First-principles data

Compound	Space group	Case	Functional	Remark	Result
Mg$_{3}$H$_{4}$O	R-3m	(01-18)-oriented surface	r²SCAN+rVV10	-	surface energy 0.71 J/m²
Tl2Ti2O7	P212121	-	r²SCAN	-	net magnetic moment 0.00 μB per atom
Bi5V3O15	P1	-	r²SCAN+U	-	volume 14.5 Å³ per atom
CrMn$_{4}$Cu$_{2}$Al$_{5}$Si$_{6}$	P4mm	-	r²SCAN	-	bulk modulus 173 GPa
gallium vanadate	Cmcm	temperature: 300	HSE06	-	lattice thermal conductivity along c at 300 K by the Boltzmann equation in HSE06 8.82 W/(m K)
Lu$_{2}$IrIn	Fm-3m	-	r²SCAN+rVV10	-	shear modulus 38 GPa; Young's modulus 103 GPa
BaCuBSe3	P21	-	HSEsol	-	theoretical least direct gap 2.96 eV; theoretical band gap with spin-orbit coupling 2.77 eV; density 5.00 g/cm³; energy above competing phases 41 meV/atom
stannite Cu2CdSnSe4	I-42m	-	HSE06 with spin-orbit coupling	-	inversion energy by HSE06 (negative if inverted) 0.56 eV; band gap by HSE06 with spin-orbit coupling 0.56 eV; topological band gap by HSE06 0.00 eV
SrIrO$_{4}$	Cm	-	r²SCAN	-	theoretical band gap 0.75 eV
ThB$_{2}$C	R-3m	-	r²SCAN+rVV10	-	density 8.93 g/cm³; energy above competing phases -9 meV/atom; cohesive energy 7.24 eV/atom; states at Fermi level 0.17 per eV per atom
Sr$_{2}$WO$_{5}$	Pna2$_{1}$	-	r²SCAN+U	-	density 6.62 g/cm³; energy above competing phases 13 meV/atom
LiMg$_{4}$Pd$_{4}$GeSb$_{3}$	R3m	-	r²SCAN+rVV10, for the best-conducting or the mean polarisation	-	energy of the lowest plasmon for the best-conducting or the mean polarisation 2.09 eV
Be2GeSe4	I-4	-	r²SCAN+rVV10	-	shear modulus 41 GPa; Young's modulus 100 GPa
TeSeO4	P21	-	r²SCAN+rVV10	-	formation energy -0.93 eV per atom
HgSn$_{6}$	Cmcm	(111)-oriented surface	r²SCAN+rVV10	may be polar	surface energy 0.63 J/m²
WMo3N6	P63/mcm	-	r²SCAN	-	bulk modulus 272 GPa